Within transition-state theory on rev-vdW-DF2//r²SCAN+rVV10 (no better than guessing on published processes), the initial uptake of tricarbonyl(cycloheptatriene)molybdenum after the inhibitor ethanol (100 Pa; a full layer wherever it stays) on adsorbate-free Mo(110) against non-crystalline Si<sub>3</sub>N<sub>4</sub> with 4.3 NH<sub>2</sub> and 4.3 NH per square nanometre (precursor at 10 Pa) (remark: this method missed its lab check on sticking probabilities; first steps on ideal surfaces, not a film's selectivity; one patch of a glass that a learned potential made; the slab has a lower form; this approach missed its lab check on selectivity; uptake on Mo(110) is rough; uptake on Si3N4 is rough) is found to have an orders of magnitude by which uptake on Mo(110) is faster than on Si<sub>3</sub>N<sub>4</sub> at 150 °C of -10.9, an orders of magnitude by which uptake on Mo(110) is faster than on Si<sub>3</sub>N<sub>4</sub> at 250 °C of -9.2 and an orders of magnitude by which uptake on Mo(110) is faster than on Si<sub>3</sub>N<sub>4</sub> at 350 °C of -8.1.